Computed values

| Formula | Space group | Theory | Remark | Calculated binding energy of the exciton that the optical gap counts [eV] |
|---|---|---|---|---|
| ordered Mg0.4Cd0.6Se | I-4m2 | the Wannier-Mott model (on r2SCAN's masses and permittivity) | by the Wannier-Mott model | 0.05 |
| MgCd2S3 | Cmc2_1 | the Wannier-Mott model (on r2SCAN's masses and permittivity) | by the Wannier-Mott model | 0.10 |
| Sr4As2O | I4/mmm | the Wannier-Mott model (on r2SCAN's masses and permittivity) | by the Wannier-Mott model | 0.05 |
| AgMg2InS4 | Pmn2_1 | the Wannier-Mott model (on r2SCAN's masses and permittivity) | by the Wannier-Mott model | 0.11 |
| In2TiO5 | Pnma | the Wannier-Mott model (on r2SCAN's masses and permittivity) | by the Wannier-Mott model | 0.16 |
| In2Te2Se | Cc | the Wannier-Mott model (on r2SCAN's masses and permittivity) | by the Wannier-Mott model | 0.02 |
| KMgSb | P4/nmm | the Wannier-Mott model (on r2SCAN's masses and permittivity) | by the Wannier-Mott model | 0.06 |
| Mg2CdZnSe4 | I-42m | the Wannier-Mott model (on r2SCAN's masses and permittivity) | by the Wannier-Mott model | 0.06 |
| ordered Ga0.5Al0.5Sb | R3m | the Wannier-Mott model (on r2SCAN's masses and permittivity) | by the Wannier-Mott model | 0.00 |
| Al5As3S3 | Cm | the Wannier-Mott model (on r2SCAN's masses and permittivity) | by the Wannier-Mott model | 0.08 |
| AgGaTe2 | I-42d | the Wannier-Mott model (on r2SCAN's masses and permittivity) | by the Wannier-Mott model | 0.01 |
| GaS | R-3m | the Wannier-Mott model (on r2SCAN's masses and permittivity) | by the Wannier-Mott model | 0.06 |